According to DFT (PBEsol), the (101) face of intermetallic YCu$_4$Zn$_2$ (I4/mmm) (3.9 Å thin film) has an average DOS within approximately ±0.2 eV of the Fermi level of 0.585 states/eV per atom.

At the WC level, the (110) face of intermetallic TiNi$_4$ (I4/m) (4.0 Å thin film) (remark: doubtful: the average over energy may be far from the value at the Fermi level itself, and can even change the other way) shows an average DOS within approximately ±0.2 eV of the Fermi level of 1.487 states/eV per atom.

According to hybrid DFT (HSE06), the (110) face of intermetallic MnPd$_4$ (I4/m) (4.3 Å thin film) (remark: not the ground state) has an average DOS within approximately ±0.2 eV of the Fermi level of 0.235 states/eV per atom, a degree of spin polarisation around E$_F$ of 36.09 % and a largest local spin magnetic moment μ$_{spin}$ of 4.497 μB.

According to hybrid DFT (HSE06), a thin (110)-oriented layer of intermetallic TiPt (t ≈ 8 Å, outermost Pt atoms replaced with Ni) has an average DOS within approximately ±0.2 eV of the Fermi level of 0.442 states/eV per atom.

According to DFT (PBEsol), Ba$_2$Cu$_3$O$_5$ (barium copper oxide) (Cmmm) has an average DOS within approximately ±0.2 eV of the Fermi level of 0.331 states/eV per atom, a Hill shear modulus of 47.04 GPa, a Young's modulus (Voigt–Reuss–Hill average) of 122.7 GPa, a Poisson's ratio from the Hill-averaged bulk and shear moduli of 0.305, a speed of sound (longitudinal, polycrystalline) of 5.198 km/s and a polycrystalline transverse sound velocity of 2.756 km/s.

According to rMS-RPBEl, YGeS (P4/nmm) has an average DOS within approximately ±0.2 eV of the Fermi level of 0.337 states/eV per atom.

At the DFT (PBEsol) level, Cu$_2$SiTe$_3$ (Imm2) shows an average DOS within approximately ±0.2 eV of the Fermi level of 0.131 states/eV per atom.

At the N12 level, the (100) face of intermetallic Hf$_2$Rh$_2$In (P4/mbm) (7.5 Å thin film) (remark: doubtful) shows an average DOS within approximately ±0.2 eV of the Fermi level of 0.785 states/eV per atom.

According to DFT (PBEsol), a (11-20) film of MoRuGe (about 8 Å thick (on the ordered crystal's own axes), with Co for the outermost Ru) has an average DOS within approximately ±0.2 eV of the Fermi level of 0.698 states/eV per atom.

At the vdW-DF2 level, a thin (010)-oriented layer of Sc$_7$Rh$_2$Se$_2$ (scandium rhodium selenide) (≈14-Å-thick layer with the outermost Rh substituted by Ir, indices in the ordered crystal's lattice basis) shows an average DOS within approximately ±0.2 eV of the Fermi level of 0.994 states/eV per atom.

At the hybrid DFT (HSE06) level, the (110) face of intermetallic RuCo$_4$Ni (Amm2) (4.3 Å thin film) shows an average DOS within approximately ±0.2 eV of the Fermi level of 0.212 states/eV per atom, a degree of spin polarisation around E$_F$ of 15.23 % and a largest local spin magnetic moment μ$_{spin}$ of 2.296 μB.

At the DFT (PBEsol) level, intermetallic AuInSn$_2$ (R3m) shows an average DOS within approximately ±0.2 eV of the Fermi level of 0.429 states/eV per atom and a mean carrier speed at the Fermi energy of 9.497 10⁵ m/s.

At the hybrid DFT (HSE06) level, the (100) surface of ZrTaRu (I4mm) (11.1 Å film) shows an average DOS within approximately ±0.2 eV of the Fermi level of 0.468 states/eV per atom.

At the DFT (PBEsol) level, PdCu2Sn2 (P-6m2) shows an average DOS within approximately ±0.2 eV of the Fermi level of 0.281 states/eV per atom, a Hill shear modulus of 31.46 GPa, a Young's modulus (Voigt–Reuss–Hill average) of 86.26 GPa, a C$_{11}$ of 158.1 GPa, a C$_{12}$ of 114.1 GPa and a C$_{13}$ of 57.76 GPa.

At the hybrid DFT (HSE06) level, the (11-20) face of In$_3$Se (indium selenide) (R-3m) (5.9 Å thin film) shows an average DOS within approximately ±0.2 eV of the Fermi level of 0.213 states/eV per atom.

At the DFT (r2SCAN) level, the (11-20) face of intermetallic AuInBi (P6$_3$mc) (9.0 Å thin film) shows an average DOS within approximately ±0.2 eV of the Fermi level of 0.315 states/eV per atom.

According to DFT (r2SCAN), the (100) face of intermetallic Au$_2$AgIn (I-4m2) (4.1 Å thin film) (remark: doubtful) has an average DOS within approximately ±0.2 eV of the Fermi level of 0.235 states/eV per atom.

At the TASK level, ScPdCu (Cmcm) shows an average DOS within approximately ±0.2 eV of the Fermi level of 0.609 states/eV per atom.

At the hybrid DFT (HSE06) level, the (100) surface of LaNiGeN (P4/nmm) (7.6 Å film) shows an average DOS within approximately ±0.2 eV of the Fermi level of 0.409 states/eV per atom.

According to DFT (r2SCAN), the (010) face of intermetallic Nb$_3$WMo$_6$ (P2$_1$/m) (4.5 Å thin film) has an average DOS within approximately ±0.2 eV of the Fermi level of 1.248 states/eV per atom.

According to TASK, the (110) surface of YScRuAg (P4mm) (7.0 Å film) has an average DOS within approximately ±0.2 eV of the Fermi level of 0.635 states/eV per atom.

At the DFT (r2SCAN) level, intermetallic LaZnAl (C2/m) shows an average DOS within approximately ±0.2 eV of the Fermi level of 0.413 states/eV per atom.

According to DFT (PBEsol), intermetallic AuAgCu$_2$ (Pmmm) has an average DOS within approximately ±0.2 eV of the Fermi level of 0.275 states/eV per atom, a mean carrier speed at the Fermi energy of 10.21 10⁵ m/s, a Hill shear modulus of 43.97 GPa, a Young's modulus (Voigt–Reuss–Hill average) of 120.5 GPa, a Poisson's ratio from the Hill-averaged bulk and shear moduli of 0.370 and a speed of sound (longitudinal, polycrystalline) of 4.094 km/s.

According to DFT (PBEsol), Co$_2$ZrGe$_2$ (cobalt zirconium germanide) (I4/mmm) has an average DOS within approximately ±0.2 eV of the Fermi level of 0.621 states/eV per atom, a Hill shear modulus of 87.76 GPa, a Young's modulus (Voigt–Reuss–Hill average) of 226.3 GPa, a C$_{11}$ of 270.2 GPa, a C$_{12}$ of 127.5 GPa and a C$_{13}$ of 130.1 GPa.

According to DFT (PBEsol), the (110) face of intermetallic AuAg$_4$Zn$_4$ (I4/mmm) (6.2 Å thin film) has an average DOS within approximately ±0.2 eV of the Fermi level of 0.356 states/eV per atom.

At the WC level, Hf2Si (P-62m) shows an average DOS within approximately ±0.2 eV of the Fermi level of 0.457 states/eV per atom.

At the hybrid DFT (HSE06) level, the (110) face of Y$_5$NiSe$_4$ (yttrium nickel selenide) (I4/m) (12.6 Å thin film) shows an average DOS within approximately ±0.2 eV of the Fermi level of 0.586 states/eV per atom.

According to DFT (PBEsol), the (001) face of Ti$_2$Nb$_3$N$_5$ (titanium niobium nitride) (C2/m) (14.5 Å thin film) has an average DOS within approximately ±0.2 eV of the Fermi level of 0.378 states/eV per atom.

At the GAM level, the (100) face of intermetallic Au$_5$Cu$_4$Ga$_2$ (C2/m) (12.8 Å thin film) shows an average DOS within approximately ±0.2 eV of the Fermi level of 0.329 states/eV per atom.

According to v2-sregTM, the (001) surface of CrB-type YSi (Cmcm) (5.7 Å film) has an average DOS within approximately ±0.2 eV of the Fermi level of 1.142 states/eV per atom.

According to DFT (r2SCAN), the (101) face of intermetallic Mg$_3$PtPd$_2$ (P4/mmm) (11.5 Å thin film) has an average DOS within approximately ±0.2 eV of the Fermi level of 0.295 states/eV per atom.

At the r²SCAN+SOC level, the (010) face of intermetallic Mg$_3$PtPd (Cmcm) (15.9 Å thin film) shows an average DOS within approximately ±0.2 eV of the Fermi level of 0.346 states/eV per atom.